With r2SCAN + a Boltzmann size-effect model, we obtain for Pd3Be (Cmcm) (averaged over orientations, single crystal with fully diffuse surfaces) (remark: not checked against measurements; its bulk resistivity comes from a calculation that missed its lab check) a line resistivity at 295 K (5 nm CD, aspect ratio 1) of 30.4 micro-ohm cm, a line resistivity at 295 K (10 nm CD, aspect ratio 1) of 18.1 micro-ohm cm, a line resistivity at 295 K (20 nm CD, aspect ratio 1) of 11.8 micro-ohm cm and a line resistivity at 295 K (50 nm CD, aspect ratio 1) of 7.97 micro-ohm cm.